First-principles data

## SrAu2S2 in I41/amd, P on S's site
r2SCAN+rVV10 with HSE06 band edges results
unpaired electron number in the q = +1 state: 0.00
unpaired electron number in the q = 0 state: 1
unpaired electron number in the q = -1 state: 0.00

## tetradymite-type Bi₂Te₂Se, substitutional Eu on the Bi site (EuBi)
r2SCAN+rVV10 with HSE06 band edges results
remark: further charges may be stable
unpaired electron number in the q = 0 state: 6
unpaired electron number in the q = -1 state: 7